Computed values

the reactant-complex minimum on the gas-phase potential energy surface for the oxidative addition CoCl<sub>2</sub> + CH<sub>4</sub> → CoH(CH<sub>3</sub>)Cl<sub>2</sub> (quartet) was studied in r2SCAN-D4//ωB97X-D3(BJ) (remark: not checked against measurements), where its enthalpy at 298 K relative to the separated reactants equals -7.9 kJ/mol.